According to r²SCAN, tetragonal Sc<sub>5</sub>PtAg<sub>4</sub> (P4/mmm) has a principal component of the electric field gradient at the platinum site of -5.66 ×10²¹ V/m² and an electric field gradient asymmetry η at the platinum nucleus of 0.00. At the r²SCAN level, Y3Mg3PtCuGa (P-6) shows a principal component of the electric field gradient at the platinum site of 27.7 ×10²¹ V/m² and an electric field gradient asymmetry η at the platinum nucleus of 0.00. At the r²SCAN level, WRu2Ir (Amm2) shows a principal component of the electric field gradient at the iridium site of -9.87 ×10²¹ V/m², an electric field gradient asymmetry η at the iridium nucleus of 0.18, an absolute value of eQV_zz/h at the iridium nucleus of 195 MHz and a highest ν<sub>NQR</sub>(Ir) of 97.9 MHz. At the r²SCAN+U level, monoclinic AuV<sub>2</sub>O<sub>6</sub> (C2/c) shows a principal component of the electric field gradient at the gold site of 6.88 ×10²¹ V/m², an electric field gradient asymmetry η at the gold nucleus of 0.82, an absolute value of eQV_zz/h at the gold nucleus of 90.9 MHz and a highest ν<sub>NQR</sub>(Au) of 50.3 MHz. According to r²SCAN, tetragonal Ta<sub>2</sub>Nb<sub>5</sub>Ir (I4/mmm) has a principal component of the electric field gradient at the iridium site of 9.00 ×10²¹ V/m² and an electric field gradient asymmetry η at the iridium nucleus of 0.00. At the r²SCAN level, hexagonal Sc<sub>8</sub>IrGa<sub>3</sub> (P6<sub>3</sub>mc) shows a principal component of the electric field gradient at the iridium site of 11.5 ×10²¹ V/m², an electric field gradient asymmetry η at the iridium nucleus of 0.00, an absolute value of eQV_zz/h at the iridium nucleus of 228 MHz and a highest ν<sub>NQR</sub>(Ir) of 114 MHz. According to r²SCAN+rVV10, orthorhombic RbAuPuS<sub>3</sub> (Cmcm) has a principal component of the electric field gradient at the gold site of -22.3 ×10²¹ V/m² and an electric field gradient asymmetry η at the gold nucleus of 0.27. At the r²SCAN+rVV10 level, monoclinic BaAuSnTe<sub>3</sub> (P2<sub>1</sub>/m) shows a principal component of the electric field gradient at the gold site of -20.8 ×10²¹ V/m² and an electric field gradient asymmetry η at the gold nucleus of 0.88. According to r²SCAN, orthorhombic Ni<sub>3</sub>Pt (Pnma) has a principal component of the electric field gradient at the platinum site of 1.81 ×10²¹ V/m² and an electric field gradient asymmetry η at the platinum nucleus of 0.67. At the r²SCAN level, cubic Au<sub>4</sub>Zn<sub>3</sub> (Im-3m) shows a principal component of the electric field gradient at the gold site of 7.47 ×10²¹ V/m², an electric field gradient asymmetry η at the gold nucleus of 0.00, an absolute value of eQV_zz/h at the gold nucleus of 98.8 MHz and a highest ν<sub>NQR</sub>(Au) of 49.4 MHz. At the r²SCAN+rVV10 level, monoclinic Cu<sub>2</sub>HgGeTe<sub>3</sub>S (Cm) shows a principal component of the electric field gradient at the mercury site of 8.60 ×10²¹ V/m² and an electric field gradient asymmetry η at the mercury nucleus of 0.82. At the r²SCAN level, hexagonal NaHg<sub>2</sub>O<sub>2</sub>Br (P6<sub>2</sub>22) shows a principal component of the electric field gradient at the mercury site of -62.3 ×10²¹ V/m² and an electric field gradient asymmetry η at the mercury nucleus of 0.03. According to r²SCAN, monoclinic Ni<sub>2</sub>PtCu<sub>2</sub>Zn<sub>2</sub> (C2/m) has a principal component of the electric field gradient at the platinum site of -8.75 ×10²¹ V/m² and an electric field gradient asymmetry η at the platinum nucleus of 0.02. At the r²SCAN level, tetragonal HfZrMoAu (P4mm) shows a principal component of the electric field gradient at the hafnium site of 8.63 ×10²¹ V/m², an absolute value of eQV_zz/h at the hafnium nucleus of 703 MHz and a highest ν<sub>NQR</sub>(Hf) of 151 MHz. At the r²SCAN level, monoclinic Fe<sub>2</sub>Pd<sub>6</sub>Pt (P2<sub>1</sub>/c) shows a principal component of the electric field gradient at the platinum site of -5.51 ×10²¹ V/m² and an electric field gradient asymmetry η at the platinum nucleus of 0.25. At the r²SCAN level, tetragonal CrRh<sub>2</sub>Pt (I-4m2) shows a principal component of the electric field gradient at the platinum site of 3.30 ×10²¹ V/m² and an electric field gradient asymmetry η at the platinum nucleus of 0.00. According to r²SCAN, tetragonal AuInSn (P4<sub>2</sub>/mmc) has a principal component of the electric field gradient at the gold site of 1.34 ×10²¹ V/m², an electric field gradient asymmetry η at the gold nucleus of 0.01, an absolute value of eQV_zz/h at the gold nucleus of 17.8 MHz and a highest ν<sub>NQR</sub>(Au) of 8.89 MHz. At the r²SCAN+rVV10 level, trigonal HgAlSeBr (P3m1) shows a principal component of the electric field gradient at the mercury site of 2.03 ×10²¹ V/m², an electric field gradient asymmetry η at the mercury nucleus of 0.00, an absolute value of eQV_zz/h at the mercury nucleus of 19.0 MHz and a highest ν<sub>NQR</sub>(Hg) of 9.48 MHz. At the r²SCAN level, Zr3Au2Al7 (R-3m) shows a principal component of the electric field gradient at the gold site of -9.93 ×10²¹ V/m², an electric field gradient asymmetry η at the gold nucleus of 0.00, an absolute value of eQV_zz/h at the gold nucleus of 131 MHz and a highest ν<sub>NQR</sub>(Au) of 65.7 MHz. At the r²SCAN level, tetragonal Hf<sub>2</sub>ZrAu<sub>4</sub>Sn<sub>4</sub> (I-42m) shows a principal component of the electric field gradient at the hafnium site of -0.88 ×10²¹ V/m², an absolute value of eQV_zz/h at the hafnium nucleus of 71.9 MHz and a highest ν<sub>NQR</sub>(Hf) of 15.4 MHz. According to r²SCAN, orthorhombic Zr<sub>3</sub>Co<sub>2</sub>Ir (Cmmm) has a principal component of the electric field gradient at the iridium site of 15.6 ×10²¹ V/m² and an electric field gradient asymmetry η at the iridium nucleus of 0.29. According to r²SCAN, tetragonal YHgIn<sub>2</sub> (P4/mmm) has a principal component of the electric field gradient at the mercury site of 14.3 ×10²¹ V/m², an electric field gradient asymmetry η at the mercury nucleus of 0.00, an absolute value of eQV_zz/h at the mercury nucleus of 134 MHz and a highest ν<sub>NQR</sub>(Hg) of 67.0 MHz. At the r²SCAN+rVV10 level, K2AgIrBr6 (R-3) shows a principal component of the electric field gradient at the iridium site of -2.19 ×10²¹ V/m², an electric field gradient asymmetry η at the iridium nucleus of 0.00, an absolute value of eQV_zz/h at the iridium nucleus of 43.3 MHz and a highest ν<sub>NQR</sub>(Ir) of 21.6 MHz. According to r²SCAN+rVV10, RbHgI (P4/nmm) has a principal component of the electric field gradient at the mercury site of 1.47 ×10²¹ V/m² and an electric field gradient asymmetry η at the mercury nucleus of 0.00.